Simulation summary

RhSi on Si(110), with segregated Ti by r2SCAN with HSE06 band edges (remark: this method failed its lab check) -> n-type Schottky barrier 0.49 eV, p-type Schottky barrier 0.63 eV
Ti4P3/AlGaN2(0001) contact by r2SCAN with HSE06 band edges (remark: this method failed its lab check) -> n-type Schottky barrier 1.13 eV, p-type Schottky barrier 3.05 eV